Simulation summary

amorphous InGaZnO4 of low density (5.24 g/cm³), In atom (bonded to 6 O at 2.10 to 2.31 Å), defect-free, quenched sample 3 by HSE06 on r²SCAN geometries (remark: such values missed their lab check, which had only other elements; a learned potential made the glass) => ¹¹⁵In quadrupole coupling C_Q (eQV_zz/h) -162 MHz